crystal	space group	functional	remark	formation energy [eV per atom]
In2BP3	I-4m2, No. 119	LDA	doubtful: it includes the strain energy of another functional's geometry	0.04
Ca3NF3	P21/m	PBEsol	-	-2.88
Cd2SnPbPAs3	P1	PBEsol	-	0.00
LuZr2NbO8	I-4	mBEEF	doubtful: it includes the strain energy of another functional's geometry	-3.55
TiIr	Cmmm, No. 65	RPA@r2SCAN	-	-0.89
ordered Rb2S0.5Se0.5	R-3m, No. 166	PBEsol	-	-1.05
ordered Zr0.5Ti0.5Cl2F	I4/mmm, No. 139	SOGGA	doubtful: it includes the strain energy of another functional's geometry	-2.18
Ba2Ra4As3I3	P-1	PBEsol	-	-1.47
Mg2Ge3S3Se2	R-3m, No. 166	optB88-vdW	-	-0.80
ordered HgS0.5Se0.5	I-42d, No. 122	r2SCAN	-	-0.24
LaCuS2	R-3m, No. 166	vdW-DF3-opt2	-	-1.42
Nb2O3	C2/c, No. 15	SCAN+rVV10	-	-2.65
Rb2Cd2SSe2	C2/m, No. 12	PBEsol	-	-0.88
AgInS2O8	C2/m, No. 12	SevenNet-0 (machine-learned potential)	-	-1.31
WTi2SiC4	P3m1, No. 156	PBEsol	-	0.06
GaBP2	P3m1, No. 156	SOGGA11	-	-0.15